Q: What does r²SCAN+rVV10 with HSE06 band edges give for the hexagonal BaAgP(10$\bar{1}$2)/cubic ZrCoBi(110) interface?
A: The VBO (BaAgP − ZrCoBi) is 0.0513 eV and the CBO (BaAgP − ZrCoBi) is -0.509 eV.